Computed values

| crystal | space group | theory | V/N [Å3/atom] |
|---|---|---|---|
| Bi3O11Rh3 | Pn-3 | DFT (PBEsol) | 11.7 |